First-principles data

crystal & space group & case & theory & result \\
\hline
sodium tantalum nitride (Na3Ta8N12) & C2/m, #12 & (001)-oriented surface & learned potential, on a structure that it relaxed and DFT didn't & adsorption energy of O by a learned potential, on a structure that it relaxed and DFT didn't -0.46 eV \\
yttrium germanide (Y2Ge5) & Pmmn, #59 & (110)-oriented surface, slab: large & learned potential, on a structure that it relaxed and DFT didn't & adsorption energy of O by a learned potential, on a structure that it relaxed and DFT didn't -1.11 eV \\
intermetallic Ti4NiCd4(001) & I4/mmm, #139 & slab: large & learned potential, on a structure that it relaxed and DFT didn't & adsorption energy of O by a learned potential, on a structure that it relaxed and DFT didn't 0.73 eV \\
Ba4InAs3Te & Cmmm & (110) surface & learned potential, on a structure that it relaxed and DFT didn't & adsorption energy of O by a learned potential, on a structure that it relaxed and DFT didn't -0.13 eV; adsorption energy of S by a learned potential, on a structure that it relaxed and DFT didn't -1.29 eV; adsorption energy of O less that of S by a learned potential, on a structure that it relaxed and DFT didn't 1.15 eV \\
defect stannite CdIn2Te4(102) & - & - & learned potential, on a structure that it relaxed and DFT didn't & adsorption energy of O by a learned potential, on a structure that it relaxed and DFT didn't 1.70 eV; adsorption energy of S by a learned potential, on a structure that it relaxed and DFT didn't -0.06 eV; adsorption energy of O less that of S by a learned potential, on a structure that it relaxed and DFT didn't 1.76 eV \\
Fe2Pt3Al & C2/m & (310) surface, slab: large & learned potential, on a structure that it relaxed and DFT didn't & adsorption energy of O by a learned potential, on a structure that it relaxed and DFT didn't -0.30 eV \\
iron palladium boride (Fe4Pd5B) & P1, #1 & (001)-oriented surface & learned potential, on a structure that it relaxed and DFT didn't & adsorption energy of O by a learned potential, on a structure that it relaxed and DFT didn't 0.61 eV \\
Cd2SnGeN4(010) & Pc, #7 & slab: large & learned potential, on a structure that it relaxed and DFT didn't & adsorption energy of O by a learned potential, on a structure that it relaxed and DFT didn't 2.14 eV; adsorption energy of S by a learned potential, on a structure that it relaxed and DFT didn't -0.50 eV; adsorption energy of O less that of S by a learned potential, on a structure that it relaxed and DFT didn't 2.64 eV \\